Simulation summary

Compound & Space group & System & Method & Remark & Mean density of states in a window of roughly ±0.2 eV centred on E_F [states/eV per atom] \\
\hline
hexagonal Ti3Bi & #194 & +2% equibiaxial strain in (0001) & AM05 & - & 1.607 \\
orthorhombic SnGe & #51 & - & PW91 & doubtful & 0.119 \\